DFT results

DFT-r2SCAN run on C at the coincidence interface of Cu(111) with bcc Ta(110), one solute atom per 0.78 nm², matched at 14:10 surface cells, rotated by 10.2°, Ta strained by 3.1% and -2.7% (remark: not checked against measurements; an idealized interface, with no sites tried inside the Ta; the conductor would break within itself first) finished: free-surface segregation energy from an interstitial site in bulk Cu (negative if bound) (solute on the Ta fracture surface) = -3.96 eV
DFT-r2SCAN run on O in fcc Cu at the Σ = 11 symmetric tilt boundary, GB plane (332), rotation axis [11̄0], 1 solute atom per 1.20 nm² (remark: not checked against measurements) finished: ΔEFS, interstitial solute from bulk Cu to the cleaved surface, solute not relocated after cleavage (negative if bound) = -1.86 eV
DFT-r2SCAN run on interfacial O in the Cu(111)/Ta-TaN(0001) coincidence interface (Ta-terminated TaN, WC structure type), areal solute density 1/0.66 nm⁻², commensurate 4:3 surface cells, θ = 30°, ε(TaN) = -0.6%, -0.6% (remark: not checked against measurements; an idealized interface, with no sites tried inside the TaN; the host has moments that may be an artifact; the conductor would break within itself first) finished: ΔEFS of an interstitial solute, bulk Cu site to TaN fracture surface (negative if bound) = -5.72 eV
DFT-r2SCAN run on oxygen at the coincidence-lattice interface of copper (111) with the titanium-terminated (111) face of TiN, areal solute density 1/0.66 nm⁻², commensurate 4:3 surface cells, θ = 30°, ε(TiN) = -2.4%, -2.4% (remark: not checked against measurements; an idealized interface, with no sites tried inside the TiN; the conductor would break within itself first) finished: ΔEFS of an interstitial solute, bulk Cu site to TiN fracture surface (negative if bound) = -5.59 eV
r2SCAN+rVV10 run on C at the coherent Cu(111)/bilayer h-BN interface, areal solute density 1/0.66 nm⁻², commensurate 1:1 surface cells, θ = 0°, ε(BN) = 0.7%, 0.7% (remark: not checked against measurements; an idealized interface, with no sites tried inside the BN; may not be fully relaxed) finished: free-surface segregation energy from an interstitial site in bulk Cu (negative if bound), solute on the Cu fracture surface = -0.29 eV
DFT-r2SCAN run on hydrogen at the coincidence-lattice interface of copper (111) with the (0001) face of β-phase Si₃N₄, areal solute density 1/0.50 nm⁻², commensurate 9:1 surface cells, θ = 0°, ε(Si₃N₄) = -0.3%, -0.3% (remark: not checked against measurements; an idealized interface, with no sites tried inside the Si3N4; the fracture surfaces are metastable; the conductor would break within itself first; includes a transfer of charge that parted faces wouldn't have) finished: ΔEFS of an interstitial solute, bulk Cu site to Si₃N₄ fracture surface (negative if bound) = -1.41 eV